compound; system; method; remark; result
Si0.5Ge0.5(100)-(2×1) slab whose dimer atoms each carry one Cl; "C atom (in C5H5; bonded to 2 C, and to Si of the surface) of reacted MgCp2 (turned into C10H10ClMg (with Cl from the slab, on Cl and Si)), adsorbate coverage of 0.82 per nm²"; r²SCAN+rVV10; "one random arrangement of the alloy; other products may be lower"; "C-C bond length (min) 1.36 Å; C-C bond length (max) 1.50 Å; distance from adsorbate C to the bonded surface Si atom 1.84 Å; vertical distance above the highest heavy atom of the adsorbate-free surface -0.3 Å"
α-cristobalite SiO2(101) with 4.9 single silanols per nm²; "C atom (bonded to 3 C and Sr; one of 10 alike) of intact adsorbed Sr(C5Me5)2, coverage 0.61 per nm²"; r²SCAN+rVV10; at best metastable, as a reacted form is lower; "C-C bond length (min) 1.42 Å; C-C bond length (max) 1.50 Å; bond distance R(C–Sr) 2.85 Å; vertical distance above the highest heavy atom of the adsorbate-free surface 2.8 Å"
bare Co(0001); "C atom (in C11H10Co2O5; bonded to 2 C and 2 Co) of the adsorbed product of the step CCTBA → CO* + C11H10Co2O5* (CCTBA dissociates at its Co-C bond), coverage 1.19 per nm²"; r²SCAN+rVV10; the product may have lower forms; "C-C bond length (min) 1.32 Å; C-C bond length (max) 1.50 Å; length of the shortest carbon–cobalt bond 1.90 Å; largest bond length d(C–Co) 2.20 Å; vertical distance above the highest heavy atom of the adsorbate-free surface 3.4 Å"
hydroxyl-terminated α-Al2O3(0001) at a bridging OH coverage of 15.3 nm⁻²; "C atom (bonded to 3 C; 3.8 Å above the adsorbate-free surface's top heavy atom) of intact adsorbed Mg(EtCp)2, adsorbate coverage of 0.73 per nm²"; r²SCAN+rVV10; partly dissociated, with a bond stretched by over 18%; "C-C bond length (min) 1.40 Å; C-C bond length (max) 1.50 Å"
bare diamond(100), with symmetric dimers (2×1); "surface C atom (bonded to 3 C, and to Si of the adsorbate; 0.1 Å above the adsorbate-free surface's top heavy atom) beside reacted SiH4 (split into SiH3 (on C) and H (on C)), coverage 0.99 per nm²"; r²SCAN+rVV10; other products may be lower; "C-C bond length (min) 1.54 Å; C-C bond length (max) 1.63 Å; bond length between surface C and adsorbate Si 1.91 Å"
adsorbate-free Rh (111) facet; C atom (bonded to 3 C and Ru) of intact adsorbed Ru(EtCp)2, adsorbate coverage of 1.01 per nm²; r²SCAN+rVV10; partly dissociated, with a bond stretched by over 18%; "C-C bond length (min) 1.43 Å; C-C bond length (max) 1.50 Å; bond distance R(C–Ru) 2.21 Å; vertical distance above the highest heavy atom of the adsorbate-free surface 4.0 Å"